Simulation summary

r²SCAN run on Nb4LaS8 (space group P63/mmc), (0001) slab finished: E_surf = 0.72 J/m^2
r²SCAN run on Co19Si8B4 (space group C2), (10-1) slab finished: E_surf = 2.31 J/m^2
r²SCAN run on Ru4Ta3Li (space group I4/mmm), (105) slab finished: E_surf = 2.97 J/m^2
r²SCAN run on Ag3TaTe4 (space group I-42m), (100) surface finished: E_surf = 0.09 J/m^2
r²SCAN run on NbHf2C2 (space group C2/c), (131) slab finished: E_surf = 2.07 J/m^2
r²SCAN run on CuK15Si16O16N16 (space group P1), (010) slab finished: E_surf = 0.20 J/m^2
GGA-PBEsol run on Ir4B3H (space group I4/mcm), (101) slab finished: E_surf = 0.30 J/m^2
r²SCAN run on ScHfOs2 (space group Fm-3m), (100) surface finished: E_surf = 2.88 J/m^2
r²SCAN run on ScTlTeO6 (space group P321), (10-11) slab (remark: may be polar) finished: E_surf = 1.14 J/m^2
r²SCAN run on NbTi3LaN5 (space group Cmc21), (001) slab finished: E_surf = 1.81 J/m^2
r²SCAN run on Ir4LaCsGe2Si2 (space group P4mm), (001) slab finished: E_surf = 0.31 J/m^2
r²SCAN run on lanthanum oxide fluoride (LaOF) (space group Pnma), (101) slab finished: E_surf = 0.86 J/m^2